Calculated properties

At the GGA-PBE level, LuRu₂Si₂ (#139) (lattice fixed to that of LaRu₂Si₂) shows a D(E) averaged from about 0.2 eV below to about 0.2 eV above EF of 0.521 states/eV per atom.
At the GGA-PBE level, AuMn₂Ni (#123) shows a D(E) averaged from about 0.2 eV below to about 0.2 eV above EF of 0.680 states/eV per atom, an average vF of 4.317 10⁵ m/s, a degree of spin polarisation around EF of -49.40 % and a largest local magnetic moment (spin contribution) of 3.664 Bohr magnetons.
According to LDA, Bi₃Sn₃Th₂ (#166) (ε_[0001] = +3%, uniaxial) (remark: doubtful) has a D(E) averaged from about 0.2 eV below to about 0.2 eV above EF of 0.677 states/eV per atom.
According to GGA-PBEsol, AgH₂NaO₂ (#6) has a D(E) averaged from about 0.2 eV below to about 0.2 eV above EF of 0.053 states/eV per atom.
According to GGA-PBE, B1 PSc (4 GPa) has a D(E) averaged from about 0.2 eV below to about 0.2 eV above EF of 0.128 states/eV per atom.
At the r²SCAN level, ordered Ta₀.₅Nb₀.₅As₀.₂₅P₀.₇₅ (#25) (ε_[100] = +1.2%, uniaxial) (remark: doubtful: the k-mesh, or the interpolation on it, may be too coarse) shows a D(E) averaged from about 0.2 eV below to about 0.2 eV above EF of 0.105 states/eV per atom.
According to WC, Se (#55) has a D(E) averaged from about 0.2 eV below to about 0.2 eV above EF of 0.472 states/eV per atom.
At the WC level, S₄SnZr (#65) shows a D(E) averaged from about 0.2 eV below to about 0.2 eV above EF of 0.099 states/eV per atom.
At the GGA-PBEsol level, B₈FeMn (#10) shows a D(E) averaged from about 0.2 eV below to about 0.2 eV above EF of 0.195 states/eV per atom, a degree of spin polarisation around EF of -8.52 % and a largest local magnetic moment (spin contribution) of 0.520 Bohr magnetons.
According to rev-vdW-DF2, MnP-type NiSi (Pnma) has a D(E) averaged from about 0.2 eV below to about 0.2 eV above EF of 0.257 states/eV per atom.
At the LDA level, Cd2AsCl (R-3m) shows a D(E) averaged from about 0.2 eV below to about 0.2 eV above EF of 0.209 states/eV per atom and an average vF of 6.370 10⁵ m/s.
According to PBE+D3(BJ), ReSSe (#164) has a D(E) averaged from about 0.2 eV below to about 0.2 eV above EF of 0.573 states/eV per atom.